Calculated properties

Task: estimate the PET-OMat-S (machine-learned potential) result for NbNiAl2(110) surface [#123] (4.0 Å slab).
Answer: surface formation energy 1.65 J/m2